Task: estimate the HSE06 hybrid DFT result for monoclinic Ca2LaInSe2S2 (space group #10).
Answer: volume 27 Å³ per atom

Q: What does PET-OMAD-S (machine-learned potential) give for hexagonal Nb4C2SiGe (space group #187)?
A: The Voigt–Reuss–Hill shear modulus is 101.7 GPa, the Hill Young's modulus EH is 258.7 GPa, the elastic stiffness coefficient c11 is 284.6 GPa, the elastic stiffness coefficient c12 is 123.1 GPa, the elastic stiffness coefficient c13 is 151.0 GPa and the elastic stiffness coefficient c33 is 287.1 GPa.